Computed values

r2SCAN meta-GGA gives the Sb_Ta defect in TaRe3S4Te4 in R3m, #160 (site fraction 1/4) a substitution energy of 2.99 eV.
r²SCAN+rVV10 predicts that the Cu_Sn defect in SnSb2Te4 in R-3m, #166 (site fraction 1/4) has a substitution energy of 1.01 eV.
DFT-LDA gives Au substituting for Ag in Ru6CoAg in P4/mmm (1 in 4) (remark: doubtful: it includes the strain energy of another functional's geometry) a substitution energy of -0.68 eV.
PET-MAD-S 1.6 (machine-learned potential) gives the Sn_As defect (next to 1 Al and 3 Ga) in InGaAlAs3 in P3m1, #156 (site fraction 1/12) a substitution energy of 1.76 eV.
HSE06 hybrid DFT gives the Hf_Mo defect (site 4 of 5) in TiMo11 in C2/m, #12 (site fraction 1/33) a substitution energy of 0.32 eV.
r²SCAN+SOC gives the Sr_Ba defect in BaPt2Zn2 in I4/mmm, #139 (site fraction 1/5) a substitution energy of -0.17 eV.
r²SCAN+D3(BJ)-ATM predicts that substitutional vanadium on the Ti site (next to 8 Al, 1 Ta and 3 Ti) in Ti5TaAl6 in Cmmm, #65 (site fraction 1/15) has a substitution energy of 0.44 eV.
r²SCAN+D3(BJ)+SOC gives the Cd_Zn defect in ZrCuSiAs-type LaZnAsO in P4/nmm, #129 (site fraction 1/8) a substitution energy of 0.40 eV.
PET-OMAD-S (machine-learned potential) gives Sn substituting for Ge (4-fold site) in Y2Co4GaGe3 in C222 (1 in 9) a substitution energy of 0.65 eV.
r2SCAN meta-GGA predicts that the Bi_Cd defect in Mg2CdZnS4 in I-42m, #121 (site fraction 1/4) has a substitution energy of 3.07 eV.
r2SCAN meta-GGA predicts that the Ga_Ge defect in CuInGeO4 in Cc, #9 (site fraction 1/4) has a substitution energy of -0.48 eV.
DFT-LDA predicts that the Bi_Te defect in PdTe2 in Pa-3, #205 (site fraction 1/16) (remark: doubtful: it includes the strain energy of another functional's geometry) has a substitution energy of 0.08 eV.
DFT-LDA gives In substituting for Ga in MgGa2SiN4 in I-42m (1 in 10) (remark: doubtful: it includes the strain energy of another functional's geometry) a substitution energy of 1.47 eV.
r2SCAN meta-GGA predicts that the Al_Zn defect in ZrAgZn2 in Fm-3m, #225 (site fraction 1/16) has a substitution energy of 0.06 eV.
HSE06 hybrid DFT predicts that the Ge_Si defect (site 2 of 3) in Ca2Pt3PdSi4 in C222, #21 (site fraction 1/12) has a substitution energy of 0.39 eV.
mBEEF gives the Te_Se defect in stannite Ag2CdSnSe4 (site fraction 1/20) (remark: doubtful: it includes the strain energy of another functional's geometry) a substitution energy of 0.22 eV.
MACE-MPA-0 (machine-learned potential) predicts that the Te_Se defect in Hf4AlC2Se in P-6m2, #187 (site fraction 1/4) has a substitution energy of 1.51 eV.
DFT-LDA predicts that the Sc_Ca defect (site 1 of 3) in breyite (CaSiO3) (site fraction 1/6) (remark: doubtful: it includes the strain energy of another functional's geometry) has a substitution energy of 1.80 eV.
SevenNet-l3i5 (machine-learned potential) predicts that the Si_Ge defect in Sr2AlGeAs in P-1, #2 (site fraction 1/6) has a substitution energy of 0.50 eV.
r2SCAN meta-GGA gives the Sc_Zr defect in Hf3Zr3FeBi2 in P31m, #157 (site fraction 1/9) a substitution energy of -0.39 eV.
HSE06+D3(BJ) gives the P_Se defect in TaMo3S7Se in P3m1, #156 (site fraction 1/4) a substitution energy of 1.60 eV.
r²SCAN+SOC gives the Bi_Sn defect in La3Ir2PtSn3 in P31m, #157 (site fraction 1/9) (remark: doubtful: it includes the strain energy of another functional's geometry) a substitution energy of 0.50 eV.
r2SCAN meta-GGA gives Sc substituting for Nb in Nb2Mo2C3 in C2/m (1 in 8) a substitution energy of -1.00 eV.
r²SCAN+SOC gives the Pb_Ir defect in Hf2ZrIrN in Cmcm, #63 (site fraction 1/6) a substitution energy of 2.64 eV.
r2SCAN meta-GGA predicts that the Sb_Te defect (site 4 of 4) in HgZn3Te4 in P1, #1 (site fraction 1/16) has a substitution energy of 1.40 eV.
SevenNet-0 (machine-learned potential) gives the Rh_Ge defect in tetragonal GeO2 (site fraction 1/16) a substitution energy of 3.55 eV.
r²SCAN+rVV10 gives the Pb_Y defect in orthorhombic LaYO3 in Pnma, #62 (site fraction 1/8) a substitution energy of 7.77 eV.
GGA-PBEsol predicts that the Ni_Zn defect in PtAu2Zn in P4mm, #99 (site fraction 1/8) (remark: doubtful) has a substitution energy of 0.79 eV.
PET-MAD-S 1.6 (machine-learned potential) predicts that the Al_Ga defect in La3Ni4Ga2 in C2/m, #12 (site fraction 1/6) has a substitution energy of 0.18 eV.
GGA-PBEsol gives the Sn_As defect in TaNbCAs in P-3m1, #164 (site fraction 1/8) a substitution energy of 1.57 eV.
MACE-MPA-0 (machine-learned potential) predicts that the Co_Ni defect (site 3 of 3) in Mn2Ni5Ge in Pbam, #55 (site fraction 1/20) has a substitution energy of 0.29 eV.
HSE06 hybrid DFT gives Co substituting for Ru in RuB in P-6m2 (1 in 18) (remark: doubtful: it includes the strain energy of another functional's geometry) a substitution energy of 1.68 eV.